Task: estimate the PBE+D3(BJ) result for 2H-carborundum (biaxial ε∥ = +1.6%, (0001) plane).
Answer: E_strained − E_unstrained 9.801 meV atom⁻¹ and avg. in-plane stress (+ = tension) 9.062 GPa

Task: estimate the GGA-PBEsol result for zirconium(IV) oxide (ZrO2) in P42/nmc, tetragonal (uniaxial strain ε = +2% along [110]).
Answer: E_strained − E_unstrained 5.545 meV atom⁻¹ and uniaxial stress (+ tensile, − compressive) 8.300 GPa

Task: estimate the PET-OMat-S (machine-learned potential) result for ordered Si0.5Ge0.25Sn0.25 in P-4m2, tetragonal (biaxial ε∥ = -1%, (001) plane).
Answer: E_strained − E_unstrained 1.654 meV atom⁻¹ and avg. in-plane stress (+ = tension) -1.073 GPa

Q: What does Stillinger-Weber (force field) give for zinc-blende cadmium(II) telluride in F-43m, cubic (uniaxial strain ε = +1.5% along [001])?
A: The E_strained − E_unstrained is 0.778 meV atom⁻¹ and the uniaxial stress (+ tensile, − compressive) is 0.486 GPa.

Task: estimate the rigid-ion Morse (force field) result for ordered Sn0.5Ge0.5O2 in I-4m2, tetragonal (biaxial ε∥ = -3%, (100) plane).
Answer: E_strained − E_unstrained 25.79 meV atom⁻¹ and avg. in-plane stress (+ = tension) -12.61 GPa

Task: estimate the PET-OMAD-S+D3(BJ) (machine-learned potential) result for zinc-blende gallium monoarsenide (biaxial ε∥ = -4.5%, (001) plane).
Answer: E_strained − E_unstrained 31.88 meV atom⁻¹ and avg. in-plane stress (+ = tension) -5.455 GPa

Task: estimate the GGA-PBEsol result for AuGeLu in P63mc, hexagonal (biaxial ε∥ = +1.5%, (0001) plane).
Answer: E_strained − E_unstrained 6.575 meV atom⁻¹ and avg. in-plane stress (+ = tension) 3.555 GPa

Task: estimate the PET-OMAD-S+D3(BJ) (machine-learned potential) result for β-cristobalite SiO2 in I-42d (+2% biaxial strain in the (001) plane).
Answer: E_strained − E_unstrained 1.284 meV atom⁻¹ and avg. in-plane stress (+ = tension) 0.709 GPa

Q: What does SevenNet-l3i5 (machine-learned potential) give for rock-salt scandium(III) nitride (+2.25% (001) biaxial strain, out-of-plane dimension fixed)?
A: The E_strained − E_unstrained is 15.98 meV atom⁻¹ and the avg. in-plane stress (+ = tension) is 9.240 GPa.

Q: What does PET-OMat-S (machine-learned potential) give for Al2InN3 in I-4m2, tetragonal (biaxial ε∥ = -4.5%, (001) plane)?
A: The E_strained − E_unstrained is 37.23 meV atom⁻¹ and the avg. in-plane stress (+ = tension) is -11.43 GPa.

Q: What does revTPSS give for cooperite (platinous sulfide) (uniaxial strain ε = -2.25% along [001])?
A: The E_strained − E_unstrained is 5.205 meV atom⁻¹ and the uniaxial stress (+ tensile, − compressive) is -3.962 GPa.

Task: estimate the PET-OMat-S (machine-learned potential) result for cubic aluminium arsenide (biaxial ε∥ = -1.6%, (110) plane).
Answer: E_strained − E_unstrained 5.331 meV atom⁻¹ and avg. in-plane stress (+ = tension) -2.305 GPa

Task: estimate the spline MEAM (force field) result for Mo in Im-3m (+1.5% shear strain between [110] and [001]).
Answer: E_strained − E_unstrained 1.071 meV atom⁻¹ and tangential stress 1.444 GPa

Task: estimate the SevenNet-l3i5 (machine-learned potential) result for GaBP2 in P3m1 (-1% biaxial strain in the (0001) plane).
Answer: E_strained − E_unstrained 1.690 meV atom⁻¹ and avg. in-plane stress (+ = tension) -1.735 GPa

Task: estimate the PET-OMat-S+D3(BJ) (machine-learned potential) result for zinc-blende ZnSe (biaxial ε∥ = +2%, (001) plane).
Answer: E_strained − E_unstrained 4.008 meV atom⁻¹ and avg. in-plane stress (+ = tension) 1.383 GPa

Q: What does PET-OMat-S (machine-learned potential) give for ordered In0.5Al0.5P in P-4m2, tetragonal (ε = +1.6% along [110], all other strain components zero)?
A: The E_strained − E_unstrained is 2.009 meV atom⁻¹ and the uniaxial stress (+ tensile, − compressive) is 1.696 GPa.